A (001)-oriented surface of pyrite-type SiN$_{2}$ (film thickness 8.9 Å) was studied in WC, where its surface energy equals 2.48 J/m².
Within EAM (force field), a (100)-oriented surface of TaCoNi (I4mm, #107) (film thickness 4.7 Å) is found to have a surface energy of 2.22 J/m².
A (11$\bar{2}$0)-oriented surface of Ga$_{4}$AlN$_{2}$P$_{3}$ (R3m, #160) (film thickness 7.2 Å) was studied in optB88-vdW (remark: doubtful: it includes the strain energy of another functional's geometry), where its surface energy equals 0.67 J/m².
Within r²SCAN+D3(BJ)+SOC, a (100)-oriented surface of Au$_{4}$In$_{2}$SnSb (I4/mmm, #139) (film thickness 14.0 Å) (remark: doubtful: it includes the strain energy of another functional's geometry) is found to have a surface energy of 0.77 J/m².
A (111)-oriented surface of AuCu3-type YPd$_{3}$ (film thickness 4.7 Å) was studied in DFT (LDA) (remark: doubtful: it includes the strain energy of another functional's geometry), where its surface energy equals 1.69 J/m².
A (11$\bar{2}$0)-oriented surface of Mn$_{2}$ZnC (R3m, #160) (film thickness 7.0 Å) was studied in DFT-PBEsol, where its surface energy equals 2.34 J/m².
A (100)-oriented surface of YRuSi (P4/nmm, #129) (film thickness 10.4 Å) was studied in DFT-r2SCAN, where its surface energy equals 1.81 J/m².
A (10$\bar{1}$1)-oriented surface of Ti$_{6}$Ni$_{7}$ (R$\bar{3}$m, #166) (film thickness 4.0 Å) was studied in DFT-PBEsol, where its surface energy equals 2.55 J/m².
A (11$\bar{2}$0)-oriented surface of AlB2-type CrB$_{2}$ (film thickness 5.9 Å) was studied in DFT-PBEsol, where its surface energy equals 2.76 J/m².
Within DFT-r2SCAN, a (11$\bar{2}$0)-oriented surface of SrAuAg (P$\bar{6}$m2, #187) (film thickness 11.8 Å) is found to have a surface energy of 0.79 J/m².
A (100)-oriented surface of TlSbO$_{4}$ (Cmmm, #65) (film thickness 10.3 Å) was studied in DFT-PBEsol, where its surface energy equals 1.60 J/m².
Within DFT-HSE06, a (001)-oriented surface of Ta$_{4}$NbC$_{4}$ (I4/m, #87) (film thickness 6.7 Å) (remark: doubtful: it includes the strain energy of another functional's geometry) is found to have a surface energy of 1.96 J/m².